Simulation summary

SnZnS2 [R3m], sheet, 1 layer by rev-vdW-DF2 (remark: doubtful) -> hole mass (harmonic mean over directions) 2.026 m_e